DFT results

[r2SCAN] NiVO4 [C2/c]: energy of formation = -1.9 eV per atom
[HSEsol] tetragonal Li2BaSiSe4 [I-42m, #121]: volume = 24 Å³ per atom
[r2SCAN] CdI2-type germanium diiodide [P-3m1, #164]: net moment = 0.0 μB per atom
[HSEsol] LiAlS2 [Pmc21]: calculated band gap = 4.4 eV
[PBE] rhombohedral NaLuTe2 [R-3m, #166]: calculated band gap = 1.3 eV
[r2SCAN] rhombohedral CsV(CO3)2 [R-3, #148]: energy of formation = -1.9 eV per atom
[r²SCAN+rVV10] monoclinic YC7I2 [C2/m, #12]: density = 4.08 g/cm³, cohesive energy = 6.54 eV/atom, states at Fermi level = 0.169 per eV per atom
[r²SCAN+rVV10] cubic LiTl2ScCl6 [Fm-3m, #225]: bulk modulus = 33 GPa